DFT results

[DFT-PBEsol] Cd3Be3S5Se (Cm): average distance from the Be site to its 4 nearest neighbors = 2.214 angstrom